r²SCAN+rVV10//rev-vdW-DF2 predicts that the reaction IrCp(CO)2(g) + 3/2 Al(CH3)2Cl(g) → IrAl(s) + 1/2 AlCl3(g) + CpH(g) + 3/2 C2H2(g) + 2 CO(g) + 5/2 H2(g) (remark: this method missed its lab check, putting depositions too far uphill) has an electronic energy change of the reaction, ΔE of 4.71 eV, a reaction free energy at 200 °C with each gas at 1 bar of 1.24 eV, a reaction free energy at 300 °C with each gas at 1 bar of 0.65 eV and a reaction free energy at 400 °C with each gas at 1 bar of 0.06 eV. transition-state theory on ωB97M-V//PBE0-D3(BJ) predicts that the gas-phase reaction Sn(OiPr)4 + H2S → Sn(OiPr)3(SH) + iPrOH (remark: not checked against measurements; the barrier from the reactants' complex may be much higher) has a log10 of the rate per molecule in s⁻¹ at a co-reactant partial pressure of 100 Pa and 200 °C of 1.6, a log10 of the rate per molecule in s⁻¹ at a co-reactant partial pressure of 100 Pa and 300 °C of 1.8 and a log10 of the rate per molecule in s⁻¹ at a co-reactant partial pressure of 100 Pa and 400 °C of 2.0. r²SCAN+rVV10 with HSE06 band edges + a polaron self-interaction correction predicts that Cu incorporated on the Cd sublattice (Cu(Cd)) in zinc blende cadmium telluride (remark: spin-orbit coupling matters here, and is left out; less sure for a partly filled d or f shell; may be too deep; this method missed its lab check) has an acceptor ionization energy (0/−) of 0.52 eV and a (0/−) acceptor level below the conduction band of 1.06 eV. Experimentally, CdTe (F-43m) has a defect level above the valence band of 0.15 eV (for Cu, acceptor, photoluminescence) and a defect level above the valence band of 147 meV, or 0.147 eV (for Cu, substitutional acceptor, photoluminescence). DFT (r2SCAN) predicts that a C interstitial (Cᵢ) in β-silicon nitride [P6₃/m] (charge +2, Cs symmetry, local vibrational mode: the highest of 2, an asymmetric N-C-N stretch) (remark: the structure may be metastable in r2SCAN) has a change in harmonic wavenumber when the defect's carbon-12 atom is replaced by carbon-13 of -27.0 1/cm. DD-PBE0 predicts that an O vacancy in amorphous InGaZnO4 of low density (5.24 g/cm³) (remark: a learned potential made the glass; may be too deep; leaves out levels buried in the valence band) has a site-to-site spread (SD) of the occupied defect Kohn-Sham eigenvalue, charge state 0 of 0.27 eV. hybrid DFT (HSE06) predicts that w-GaN with 25% Sc on the cation sublattice, ordered as complete columns parallel to c (no external stress, supercell composition Ga₃₆Sc₁₂N₄₈, one polar domain) (remark: not checked against measurements) has a 33 component of the piezoelectric stress tensor e of 1.35 C m⁻², a 31 component of the piezoelectric stress tensor e of -0.47 C m⁻², a 15 component of the piezoelectric stress tensor e of -0.27 C m⁻² and an e31,f of -1.01 C m⁻². PBEsol + Landauer transport gives the body-centred cubic Mo(110) / melt-quenched Ta₂N / body-centred cubic Mo(110) structure with a Ta₂N thickness near 10 Å (lowest-energy of 3 small samples, layers listed bottom to top, close-packed rows parallel) (remark: the same calculation in r2SCAN missed its lab check on sharp joins of pure metals; a learned potential made the glass; the film has reacted with the leads) a resistance-area product of 3.04 fΩ m², an average reflection probability R of 78.5 % and an area-normalized Landauer conductance of 0.2577 ×10¹⁵ S/m². PBEsol (partly with r²SCAN force constants) + T-matrix and Boltzmann transport predicts that Rh incorporated on the C sublattice (Rh(C)) in 3C-silicon carbide (defects of charge +1 at 1 × 10²⁰ cm⁻³, no scattering by free electrons or holes) (remark: the same calculation in r2SCAN missed its lab check on dopants that give free carriers; the defect's scattering is probably a little low; from a small supercell, whose images affect the defect strongly) has an average rate of phonon scattering by defects at 2 THz of 4.2 ns⁻¹, an average rate of phonon scattering by defects at 3 THz of 480 ns⁻¹, an average rate of phonon scattering by defects at 4 THz of 22 ns⁻¹, an average rate of phonon scattering by defects at 6 THz of 37 ns⁻¹, an average rate of phonon scattering by defects at 8 THz of 110 ns⁻¹ and an average rate of phonon scattering by defects at 12 THz of 110 ns⁻¹. DFT (r2SCAN) gives interstitial O paired with Zr substituting for Cu in copper [Fm-3m] (periodic simulation cell of 108 sites) a pair separation r(Zr–O) for the most stable structure identified of 1.97 Å. PBE0-D3(BJ) gives the gas-phase reaction SiMe3(NC4H8) + HF → SiMe2F(NC4H8) + CH4 (NC4H8: pyrrolidino) an absolute wavenumber of the transition state's imaginary normal mode of 815 1/cm, a r‡(F···H), breaking of 1.233 Å, a r‡(Si···C), breaking of 2.192 Å, a C···H separation in the TS structure for the nascent bond of 1.291 Å and a Si···F separation in the TS structure for the nascent bond of 2.102 Å. ωB97M-V/SMD//B3LYP-D4 with 12 explicit outer waters plus a DLPNO-CCSD(T) correction found without them predicts that H⁺ release from aqueous [Al(OH)₂(H₂O)₃]⁺ to form dissolved [Al(OH)₃(H₂O)₂] (remark: the same calculation in ωB97M-V/SMD missed its lab check; the method's mean absolute error on like measurements is 1.9 log units) has an acidity constant pK_a at 25 °C of 5.9. DFT-PBEsol predicts that HfVP [Pnma] (DFT-r2SCAN optimised structure, b0 < a0 < c0) has an areal ballistic conductance for transport normal to the (111) plane of 0.361 ×10¹⁵ S/m². hybrid DFT (HSE06) predicts that As incorporated on the Cu sublattice (As(Cu)) in cuprite (cuprous oxide) has a d_min(As–O), q = +1 of 2.03 Å, an As off-site displacement, q = +1 of 0.01 Å, a d_min(As–O), q = 0 of 2.09 Å, an As off-site displacement, q = 0 of 0.00 Å, a d_min(As–O), q = -1 of 1.74 Å and an As off-site displacement, q = -1 of 0.77 Å. transition-state theory on r²SCAN+rVV10 gives the reaction Si-N + HCl → Si-Cl + H-N of one molecule with one Si-N bond in hydrogenated amorphous silicon carbonitride (SiCN:H) with 39% H (modelled as Si36N22C28H54) (at one 1.77 Å bond picked as typical, with the attacked Si bonded to 1 N and 3 C, and the leaving N to 3 Si at angles of 113° and 119° to the bond) (remark: not checked against measurements; the glass is a bond-switching model; the highest of 2 saddles; rough, as the saddle's unstable mode wasn't resolved; no tunnelling or back reaction) a log10 of the frequency factor in s⁻¹ at 900 °C, zero-point term included of 10.6. rev-vdW-DF2 predicts that adsorbed CH₂CH₂CH₂C on Ru(0001) has a minimum adsorbate–surface C–Ru distance of 2.02 Å, a minimum adsorbate–surface H–Ru distance of 2.00 Å, a maximum C–C bond distance in the adsorbate of 1.54 Å and a r(C–H) within the adsorbate of 1.15 Å. DD-PBE0 predicts that H interstitial in amorphous In₂O₃ (electron chemical potential at the CBM, ½H₂ as the reservoir) (remark: a learned potential made the glass; not checked against measurements; some of its traps are shallow in r2SCAN, and may ionise in a larger cell) has a std. dev. of formation energy over sites, q = -1 of 0.50 eV. ωB97X-D3(BJ) predicts that gaseous GaClI⁺ (singlet, cation of: chloroiodogallium) has a Hirshfeld charge of the gallium atom of 0.74 e, a Hirshfeld charge of the chlorine atom of 0.02 e and a Hirshfeld charge of the iodine atom of 0.24 e. LAK ΔSCF on r²SCAN geometries predicts that an In atom (with a share of the trapped electrons; neighbours O at 2.07, 2.13, 2.27 and 2.34 Å; nearest metal In at 2.97 Å; 1.72 Å from the defect) at an O vacancy (charge 0; the missing O was bonded to 4 In; nearest metals In at 1.7 Å, In at 2.1 Å, In at 2.2 Å, In at 2.4 Å and Ga at 3.4 Å) in amorphous oxide with a metal composition of In:Ga:Zn = 3:1:2 (remark: not checked against measurements; a learned potential made the glass; includes a lasting rearrangement of the glass) has an In 3d core-level shift (CLS) from the mean In binding energy in the pristine film of -0.67 eV. a mean-field microkinetic model on optB88-vdW//rev-vdW-DF2 (worse than guessing on published processes) gives thermal ALD of Rh on Rh(111) from Rh(MeCp)(chd), then H2 (doses: 10 Pa for 2 s then 100 Pa for 10 s, with 5 s purges, chd: 1,3-cyclohexadiene) (remark: this model missed its lab check; the model has no sink for the precursor's carbon, so any that stays limits growth) a T_min of the ALD window (scan range 50–400 °C) of 375 °C. ωB97M-V/SMD//B3LYP-D4 predicts that H₃PO₄-mediated Si–N bond cleavage in the Si(NH₂)F₂-N(SiH₃)₂ cluster model of SiN_x in water (microsolvated by 3 extra waters, 1 mol/L etchant, associative route) (remark: this method missed its lab check) has an electronic energy of the post-reactive complex measured from the reactants at infinite separation of -123.7 kJ mol⁻¹. LDA + Kubo-Greenwood on PBEsol geometries gives randomly distributed N interstitials in tantalum [Im-3m] (c = 3.0/100 per lattice site, no phonons, direction-averaged) (remark: not checked against measurements) a ρ_res of 13.8 micro-ohm cm and a concentration-normalised residual resistivity of the defects of 4.6 μΩ cm per % of sites. r²SCAN with HSE06 band edges gives interstitial Si in rutile SnO2 [P42/mnm] (in the growth that favours it most, with chemical potentials relative to the elements of -3.45 eV for Si) (remark: a lower state may be missing; not checked against measurements) a defect formation energy of the +2 charge state for EF at the valence band edge of -0.83 eV and a defect formation energy of the +1 charge state for EF at the valence band edge of 1.92 eV. ωB97M-V//ωB97X-D3(BJ) predicts that gaseous SnMe3(OiPr) (name: isopropoxotrimethyltin) (remark: not checked against measurements; the ion is at best metastable) has an adiabatic electron affinity Eea of -0.32 eV and a vertical detachment energy (VDE) of the anion of 1.39 eV. transition-state theory on r²SCAN+rVV10 gives (cyclopentadienyl)tris(dimethylamido)hafnium adsorbed on a full inhibitor layer of butanoic acid (bound by nPrCOOH → C4H7O* + O* + ½ H2; 4.0 per nm²), less one molecule per cell, on clean (110) surface of tungsten (A = 1.48 nm², P = 10 Pa) (remark: not checked against measurements; with estimated vibrations) a log10(θ) at adsorption-desorption equilibrium for the intact molecule, 250 °C, reactions ignored of -2.0. r²SCAN+rVV10 predicts that La,Ge-codoped t-ZrO₂ (P42/nmc) with 12.5% La and 6.25% Ge on the cation sublattice and 3.12% of O sites vacant for charge compensation (σ = 0, single SQS configuration, Zr₂₆La₄Ge₂O₆₂) (remark: the tetragonal cell is distorted, and is tetragonal only on average) has an effective coordination number of O of 3.0 and a mean bond length at O sites of 2.122 Å. HSE06 on r²SCAN geometries predicts that an In atom (bonded to 6 O; to 5 O without the defect; 2.66 Å from the defect) at interstitial H (charge +1; as a hydroxyl; nearest metals In at 2.6 Å, Zn at 2.7 Å, In at 2.7 Å, In at 2.7 Å and In at 2.8 Å) in amorphous oxide with a metal composition of In:Ga:Zn = 2:1:2 (remark: such values missed their lab check, which had only other elements; a learned potential made the glass; the sign means little, as η is near 1) has a C_Q(¹¹⁵In) of 216 MHz. r²SCAN+rVV10 gives t-phase Hf₀.₅Zr₀.₅O₂ (space group P42/nmc) with 6.25 cation% Ti (film constrained in plane to the (111) net of the polar phase, biaxially strained by 0%, own lowest-energy orientation, alloy modeled by one Hf₁₅Zr₁₅Ti₂O₆₄ SQS) a V/N_cation of 33.39 Å^3 and an average biaxial film stress σf (compressive negative) of 0.3 GPa. rev-vdW-DF2 gives the dissociation step HBr(a) → Br(a) + H(a) on TiAl(110) (γ phase, Al termination) a d(Br–H) at the transition state for the bond being cleaved of 1.54 Å, an imaginary frequency of the transition state (magnitude, rigid slab) of 33 1/cm, a net charge on the adsorbate at the saddle point (Bader partitioning) of -0.25 e and a zero-point vibrational energy correction to the forward reaction barrier of -0.03 eV. LAK on r²SCAN geometries gives an O atom (bonded to 1 In and 2 Zn at 1.92 to 2.11 Å) in amorphous In-Ga-Zn oxide (In:Ga:Zn = 1:1:2) (defect-free, quenched sample 4) (remark: such values missed their lab check; a learned potential made the glass) a ¹⁷O QCC (C_Q) of -1.35 MHz. transition-state theory on r²SCAN+rVV10 gives one HF molecule in Si₃₀C₁₀O₅₅H₃₀ supercell representing OSG (SiCOH) with 1 terminal methyl per 3 Si (at the bottleneck of one simulation cell, centered 1.54 Å from the nearest atom of the unperturbed glass, shortest guest–host contact H···O 2.21 Å) (remark: not checked against measurements; the glass is a bond-switching model; may hold only below about 10^3 Pa; uncertain by an order of magnitude or more; a real film may be far more permeable) a common logarithm of that cell's permeation coefficient in mol/(m s Pa) for a dilute gas at 25 °C of -13.7. ωB97M-V/SMD//B3LYP-D4 with 12 explicit outer waters gives the reaction [SnCl₂(H₂O)₄]²⁺(aq) + Cl⁻(aq) ⇌ [SnCl₃(H₂O)₃]⁺(aq) + H₂O (remark: this method missed its lab check; the method's mean absolute error on like measurements is 1.8 log units) a log10 of the stability constant at 25 °C of 3.8 and a standard reaction free energy ΔG° at 25 °C of -21.4 kJ mol⁻¹. scalar-relativistic Hartree-Fock predicts that a single gas-phase pair of neutral Ni and Pd atoms (lowest state found, head-on (180° c.m. scattering), c.m. energies) (remark: not checked against measurements) has a classical turning point at 1000 eV of 0.607 Å and a classical turning point at 3000 eV of 0.4356 Å.